DFT results

Within r2SCAN+rVV10, polar orthorhombic Hf$_{0.5}$Zr$_{0.5}$O$_{2}$ (space group Pca2₁) (film constrained in plane to the (011) net of the polar phase, biaxially strained by +2%, own lowest-energy orientation, alloy modeled by one Hf$_{16}$Zr$_{16}$O$_{64}$ SQS) (remark: not checked against measurements) is found to have a relative energy with respect to the ferroelectric Pca2_1 film of 0.0 meV per formula unit.

RuOF4(a) → RuF4(a) + O(a) on the Ru(0001) surface with a preadsorbed hydrogen density of 11.8 atoms/nm² (supercell area of 1.02 nm²) was studied in harmonic transition-state theory on optB88-vdW//rev-vdW-DF2 (remark: the same calculation in rev-vdW-DF2 missed its lab check on clean surfaces' barriers; may be too fast, as any rise to the separated fragments isn't counted), where its decadic logarithm of the forward rate coefficient in s⁻¹ at 200 °C equals 9.8, its decadic logarithm of the forward rate coefficient in s⁻¹ at 300 °C equals 10.4, its decadic logarithm of the forward rate coefficient in s⁻¹ at 400 °C equals 10.9 and its base-10 logarithm of the reaction probability per incident gas molecule at 300 °C, if not blocked by the layer equals 0.0.

a single Ag adatom at a B step (with a triangular microfacet) of Zn(0001) was studied in transition-state theory on r2SCAN+rVV10 (remark: this method missed its lab check on barriers), where its step-edge diffusion hop rate per path along the lower side of the step at 25 °C equals 1.8e+07 s⁻¹, its step-edge diffusion hop rate per path along the lower side of the step at 100 °C equals 1.8e+08 s⁻¹, its step-edge diffusion hop rate per path along the lower side of the step at 250 °C equals 2.6e+09 s⁻¹ and its step-edge diffusion hop rate per path along the lower side of the step at 400 °C equals 1.1e+10 s⁻¹.

Within HSE06, Ca and Sn co-doped wurtzite GaN (4.17% and 4.17% of cation sites, respectively) (stress-free, Ga$_{44}$Ca$_{2}$Sn$_{2}$N$_{48}$ SQS supercell, one configuration) (remark: not checked against measurements) is found to have a c-axis longitudinal speed of sound under open-circuit conditions of 7.83 km/s.

Within r2SCAN, a Cr$_{\mathrm{Al}}$ center in aluminium nitride (AlN) (spin magnetic moments of 4 and 5 μB in charge states -1 and -2, respectively) is found to have a ΔQ (-1/-2) of 1.64 amu^½ Å and a ΔR$_{max}$ between charge states -1 and -2 of 0.22 Å.

An In atom (bonded to 5 O; 2.47 Å from the defect) at an O vacancy with two H 3.6 and 3.9 Å away (charge +2; as one H on metal and a hydroxyl; the missing O was bonded to 1 In and 3 Zn; the metals nearest to the vacant site are Zn at 1.7 Å, Zn at 2.2 Å, Zn at 2.2 Å, In at 2.5 Å and Zn at 3.0 Å) in amorphous InGaZnO_x (In/Ga/Zn molar ratio 2/1/3) was studied in HSE06 on r2SCAN geometries (remark: such values missed their lab check, which had only other elements; a learned potential made the glass), where its ¹¹⁵In quadrupolar coupling constant C_Q equals 405 MHz.

wurtzite Ga$_{0.67}$Sc$_{0.33}$N(0001) sandwiched between short-circuited B-terminated TiB$_{2}$(0001) electrodes (8 cation planes thick, ordered alloy with zigzag chains of the rarer cation, AlB2-type TiB2 strained to fit the film, single domain, at the interface that the polarization points toward) was studied in r2SCAN+rVV10 (remark: not checked against measurements; the electrode is strained by up to 5.3%; an electrode reconstructed; an interface reacted), where its interfacial Ga–B contact density (Ga in the film, B in the electrode) equals 7.0 per nm², its minimum distance between Ga in the film and B in the electrode equals 2.27 Å, its average Ga(film)–B(electrode) contact distance equals 2.27 Å, its interfacial Sc–B contact density (Sc in the film, B in the electrode) equals 21.1 per nm², its minimum distance between Sc in the film and B in the electrode equals 2.64 Å and its average Sc(film)–B(electrode) contact distance equals 2.65 Å.

outward migration of nitrogen at the Si-terminated (112) face of tetragonal MoSi$_{2}$ (N coverage 4.8 nm⁻² (4 per cell), least strongly bound atom, lowest-energy site at depth 2.15–4.3 Å → lowest-energy subsurface site at depth ≤ 2.15 Å, others stay on the surface) was studied in BEEF-vdW on rescaled rev-vdW-DF2 geometries (remark: not checked against measurements; not the effective barrier, as the route passes a lower minimum that would trap the atom), where its E$_{TS}$ − E$_{IS}$ without zero-point energy equals 0.50 eV.

Within r2SCAN+rVV10, the etch step (*O)3SiF + HF(g) + HF(g) → (*O)2SiF2 + *OH + HF(g) (HF breaking the Si-O back bond, with a second HF as the proton's relay) on hydroxylated (101) surface of α-cristobalite SiO$_{2}$ with 4.9 single silanol groups nm⁻² (surface unit cell of 1.63 nm²) (remark: not checked against measurements) is found to have a coadsorption energy of the two molecules before reaction (negative = bound) of -1.31 eV, an energy of the separated products relative to the separated reactants of 0.05 eV, an energy of the separated products relative to the separated reactants, at the most favourable site found of -0.47 eV and a reaction energy from the separated reactants to the adsorbed products, before desorption of -0.37 eV.

Within r2SCAN-D4//ωB97X-D3(BJ), the gas-phase ligand exchange Ni(CH2CHCH2)Cp + Al(C2H5)3 → Ni(C2H5)Cp + Al(CH2CHCH2)(C2H5)2 (remark: not checked against measurements; spin-contaminated) is found to have a H(TS) − ΣH(isolated starting reactants) at 298 K for step 1 of 2 on the singlet path of 35.7 kJ mol⁻¹.

Within r2SCAN+rVV10, the band of the C-H stretch of CH3 bonded to N (the higher in wavenumber of 2 such; one mode per cell) at the reacting site after the step SiMe3(NMe2) → SiMe3* + NMe2* on Si$_{3}$N$_{4}$(0001) (β phase, clean surface) (1.5 nm² supercell) (remark: not checked against measurements; the product may have lower forms) is found to have an infrared band strength per cell for out-of-plane polarisation of 0.5 km/mol.

The Sc$_{\mathrm{Si}}$-B$_{\mathrm{Si}}$ associate in 4H-carborundum (4H polytype, charge 0, C1 symmetry, local vibrational mode: the highest of 3, mainly a stretch of C-B) was studied in r2SCAN (remark: may lie within the host's longitudinal optical band), where its harmonic vibrational frequency equals 974 cm^-1 and its ω$_{harm}$ (defect B: ¹¹B → ¹⁰B) equals 994 cm^-1.